First-principles data

HfSe3 (hafnium triselenide) (P21/m), Zr dopant on a Hf site, 1 in 8 by r²SCAN+D3(BJ) -> density of states within about 0.4 eV of the Fermi energy 0.079 states/eV per atom
SrSe2 (C2/c), neutral Sr vacancy defect, 24-atom cell, Se-rich by HSE06 (remark: doubtful: it includes the strain energy of another functional's geometry) -> ΔEf 2.39 eV
AlB2-type zirconium boride, Co dopant on a Zr site, 1 in 8 by LDA+SOC -> density of states within about 0.4 eV of the Fermi energy 0.259 states/eV per atom, net μ_spin per cell 1.425 μB, maximum site-projected spin moment 1.164 μB, maximum absolute local orbital moment 0.071 μB
Mn5FeGeGa (Amm2) by SevenNet-0 (machine-learned potential) -> volume 11.9 Å³/atom
In4AlAs5 (Cm), neutral Li interstitial, 30-atom cell, from the pure elements by r2SCAN (remark: doubtful: the cell, or its vacuum, may be too small for this result) -> ΔEf 0.01 eV
Sr2AuSb (Fm-3m), (110) surface, 13.7 Å film by HSE06 -> surface formation energy 0.53 J/m^2
Ge3SiC4 (P-6m2), neutral interstitial Ge, 32-atom cell by LDA -> calculated largest gap near EF 0.226 eV, calculated highest occupied to lowest unoccupied eigenvalue gap 0.000 eV
FePt2Ni6 (C2/m), (001) slab, 14.4 Å film by PBEsol -> net spin moment 0.83 μB per atom